Simulation summary

H-covered 4H-SiC(000-1), neutral Ge atom on Si's site, 0.98 nm² cell
functional: r2SCAN+rVV10
remark: charges from the smooth valence density
Bader charge of the Ge atom (in the second atomic layer): 1.51 e
Bader charge of the Ge atom (in the fourth atomic layer): 1.52 e
Bader charge of the Ge atom (in the sixth atomic layer): 1.49 e

silicon carbodiimide nitride (Aea2), germanium substitutional on carbon (Ge_C)
functional: r2SCAN
remark: this charge state isn't settled
QTAIM charge of the Ge atom with the defect in the -4 charge state: 1.65 e

2H-tungsten(IV) selenide (P6_3/mmc), germanium substitutional on selenium (Ge_Se)
functional: r2SCAN+rVV10
remark: this charge state isn't settled
QTAIM charge of the Ge atom with the defect in the 0 charge state: -0.02 e

bare rutile GeO2(110), top Ge atom (originally bonded to 5 O) carrying 1 HCOO (the surface has 1 H on its O atoms), 1.43 nm² cell
functional: r2SCAN+rVV10
remark: sensitive to the slab's thickness
Bader charge of the Ge atom: 2.59 e
total Bader charge of the ligands: -0.63 e
outward displacement of the Ge atom: 0.13 Å
shortest bond distance from the Ge atom to the surface: 1.85 Å
N_b(Ge–surface), remaining: 5